First-principles data

r²SCAN+rVV10 predicts that a free-standing (111) film of 5 cation layers cut from cubic (Fm-3m) HfO2 (with 4 H2O taken up on each face per 44 Å² cell) (remark: not checked against measurements; the film left that phase as it relaxed, and what it became depends on the search) has an effective coordination number in cation layer 1 from the surface, averaged over both faces of 6.1, an effective coordination number in cation layer 2 from the surface, averaged over both faces of 6.4 and an effective coordination number in cation layer 3 from the surface, averaged over both faces of 6.5.
r²SCAN+rVV10 predicts that a free-standing (011) film of 8 cation layers cut from polar orthorhombic (Pca21) Hf0.5Zr0.5O2 (polar axis c, Hf and Zr in alternate planes, with 2 × (F⁻ added on the positive face and O replaced by F on the negative face) per 37 Å² cell) (remark: not checked against measurements; it may have no barrier to the lower form; only metastable) has a CN_eff (cation layer 1 from the polarization's positive face) of 5.5, a CN_eff (cation layer 2 from the polarization's positive face) of 6.7, a CN_eff (cation layer 3 from the polarization's positive face) of 6.6, a CN_eff (cation layer 4 from the polarization's positive face) of 6.9, a CN_eff (cation layer 5 from the polarization's positive face) of 7.0 and a CN_eff (cation layer 6 from the polarization's positive face) of 6.7.
r²SCAN+rVV10 predicts that a P-3m1 hexagonal La2O3 (10-10) film, free-standing, 8 cation layers (indices defined for lattice constants 3.9, 3.9, 6.1 Å, nothing adsorbed) (remark: not checked against measurements) has an effective co-ordination number of cation layer 1, counting inwards from the face whose vacuum level is higher of 4.6, an effective co-ordination number of cation layer 2, counting inwards from the face whose vacuum level is higher of 6.0, an effective co-ordination number of cation layer 3, counting inwards from the face whose vacuum level is higher of 5.8, an effective co-ordination number of cation layer 4, counting inwards from the face whose vacuum level is higher of 6.0, an effective co-ordination number of cation layer 5, counting inwards from the face whose vacuum level is higher of 6.0 and an effective co-ordination number of cation layer 6, counting inwards from the face whose vacuum level is higher of 5.8.